Computed values

SevenNet-0 (machine-learned potential) run on In2AlAs2Sb in Imm2 finished: bulk modulus B = 46 GPa